We ran vdW-DF-cx on VMoCl6 in P-31m, trigonal and found that its average volume per atom is 24 A^3/atom.
We ran PBE+D3(BJ) on SiSSe in P3m1, trigonal (in the GeSSe lattice) and found that its calculated band gap is 0.6 eV.